* Si-I, substitutional vanadium, charge -1, 2 unpaired electrons: HSE06 (remark: from a small supercell, whose images affect the defect strongly) shortest V–Si distance around V (×4) 2.44 Å, radial force constant kr between V and each of its 4 nearest Si neighbours 8.3 eV/Å²
* zinc-blende Ge₀.₅Si₀.₅ (space group F-43m), vanadium atom occupying a Ge lattice site, ordered model, charge -1, 2 unpaired electrons: HSE06 (remark: from a small supercell, whose images affect the defect strongly) shortest V–Si distance around V (×4) 2.44 Å, radial force constant kr between V and each of its 4 nearest Si neighbours 8.2 eV/Å²